When the gas-phase dissociative ionization e⁻ + CF3C≡CF → CF3 + C2F⁺ + 2 e⁻ (parent molecule: tetrafluoropropyne) is calculated with ωB97M-V//ωB97X-D3(BJ), the thermochemical threshold at 0 K is 16.39 eV. When S impurity at the Σ9 (114)[1$\bar{1}$0] symmetric tilt grain boundary in body-centered cubic Mo (0.84 nm² per solute atom) is calculated with DFT-r2SCAN (remark: this method missed its lab check), the min E$_{seg}$ vs. substitutional solute in bulk Mo (E$_{seg}$ < 0: segregation favored) is -2.85 eV. When MoCl5 adsorbed on a full inhibitor layer of bis(dimethylamino)dimethylsilane (bound by SiMe2(NMe2)2 → SiC4H12N* + C2H6N*; 1.3 per nm²), less one molecule per cell, on bare W(110) (1.48 nm² cell) is calculated with transition-state theory on r2SCAN+rVV10 (remark: not checked against measurements; with estimated vibrations), the Arrhenius parameter E$_a$ of molecular desorption at 400 °C is 6.54 eV, the log10 of the prefactor of molecular desorption in s⁻¹ at 400 °C is 18.7, the log10 of the rate constant for non-dissociative desorption in s⁻¹ at 250 °C is -44.3, the log10 of the rate constant for non-dissociative desorption in s⁻¹ at 400 °C is -30.3 and the log10 of the rate constant for non-dissociative desorption in s⁻¹ at 550 °C is -21.4. When an interstitial aluminum atom (Al$_{i}$) in rutile (titanium(IV) oxide) (best-case growth conditions for incorporation, μ_Al = -2.71 eV with the elemental standard state as zero) is calculated with r2SCAN with HSE06 band edges + a polaron self-interaction correction (remark: a lower state may be missing; not checked against measurements), the defect formation energy at the valence band maximum (q = +2) is -4.91 eV. When SiF(NH$_2$)$_2$⁺ → SiF(NH$_2$)⁺ + NH$_2$ (gas phase) is calculated with ωB97M-V//ωB97X-D3(BJ) (remark: not checked against measurements), the fragmentation energy at 0 K is 5.50 eV. When aluminum substituting for gallium together with added hydrogen near the amorphous SiO$_2$/amorphous InGaZnO$_4$ interface (2.6 Å from interface 1 on the amorphous InGaZnO$_4$ side) is calculated with DFT-r2SCAN (remark: one site in one model; not checked against measurements), the dissociation energy for release of a free H atom, E$_F$ = E$_{VBM}$ of a-InGaZnO$_4$ is 4.79 eV, the energy released on binding a free H atom, with the Fermi level at mid-gap of amorphous InGaZnO$_4$ is 4.03 eV and the hydrogen binding energy (positive when bound, relative to the free atom) for E$_F$ at the bottom of the conduction band of amorphous InGaZnO$_4$ is 3.28 eV. We ran HSE06 on r2SCAN geometries on an O atom (bonded to 1 In and 2 Ga; 2.36 Å from the defect) at an O vacancy holding one H (charge +1; as H on metal; the missing O was bonded to 1 In and 3 Ga; nearest metals Ga at 1.6 Å, Ga at 2.3 Å, In at 2.4 Å, Ga at 2.5 Å and Ga at 3.1 Å) in a-In–Ga–Zn–O with cation ratio In:Ga:Zn = 1:3:2 (remark: such values missed their lab check; a learned potential made the glass) and found that its ¹⁷O quadrupole coupling C_Q (eQV_zz/h) is 6.06 MHz. When gaseous Mg(NMe2) (name: (dimethylamido)magnesium) is calculated with r2SCAN-D4//ωB97X-D3(BJ) (remark: not checked against measurements; a ground state's spin is unsure), the adiabatic ionization energy (AIE) is 6.73 eV.